Computed values

Within DFT-r2SCAN, a Zn atom (bonded to 4 O; 3.83 Å from the defect) at an O vacancy (charge +2; the missing O was bonded to 2 In and 1 Ga; nearest metals Ga at 2.4 Å, In at 2.5 Å, In at 2.5 Å, Ga at 3.0 Å and Zn at 3.1 Å) in am-InGaZnO4 (remark: not checked against measurements; a learned potential made the glass; without the cell's charged background, about 0.2 eV higher per unit of positive charge; with the core hole its sign may differ) is found to have a Zn 1s binding energy shift without final-state effects, relative to the Zn average in the defect-free film of -0.32 eV and an initial-state zinc 1s core-electron binding energy minus that of the same atom without the defect of 0.18 eV.